With r2SCAN+rVV10, we obtain for a cadmium interstitial in Cd2 S1 Se2 Zn1 (space group #36) (remark: with one Zn atom pushed out of its site) a lattice volume expansion due to a single cadmium interstitial of 27.3 Å³. With r2SCAN+rVV10, we obtain for interstitial Cd in HgCd4S5 (space group R3m) (remark: with one Hg atom pushed out of its site) a lattice volume expansion due to a single cadmium interstitial of 28.9 Å³.